Simulation summary

Crystal  Symmetry  Theory  Result
Ga₂Sr₂I  P6₃/mmc  DFT (PBEsol)  resistivity of a square wire of width 8 nm at 300 K 91.7 μΩ cm
Sr₃As₁₁P₃  P1  r2SCAN+rVV10  calculated electronic band gap 1.23 eV